DFT results

YLa2Mg (space group #119), (100)-oriented surface, film thickness 12.3 Å by HSE06 hybrid DFT (remark: doubtful: it includes the strain energy of another functional's geometry) → specific surface energy 0.76 J/m2
SbSI (space group #12), tellurium on the iodine site (TeI), 1 in every 12 substituted by HSE06+D3(BJ) (remark: doubtful: it includes the strain energy of another functional's geometry) → substitution energy 1.91 eV
GaCuPd6 (space group #123), neutral palladium-site vacancy (VPd) (site 1 of 2), cell size N_atoms = 32 by GGA-PBEsol → average DOS within approximately ±0.4 eV of the Fermi level 0.876 states/eV per atom
Ga2Pt3Sr (space group #191) by AM05 (remark: doubtful) → average DOS within approximately ±0.4 eV of the Fermi level 0.235 states/eV per atom
Ni2Cu3Al2In3 (space group Cm) by MACE-MPA-0 (machine-learned potential) → volume per atom 15.7 Å^3/atom
Ti6Rh7Al16 (space group Fm-3m), Cu substituting for Rh (site 1 of 2), 1 in 7 by DFT-LDA → substitution energy 1.38 eV
Sn3Au3CuIn2 (space group #156), neutral indium-site vacancy (VIn) (4-fold site), cell size N_atoms = 36 by GGA-PBEsol → average DOS within approximately ±0.4 eV of the Fermi level 0.368 states/eV per atom
RbLi2F3 (space group I4/mmm) by GGA-PBEsol (remark: doubtful) → hole effective mass (harmonic mean over directions) 2.202 mₑ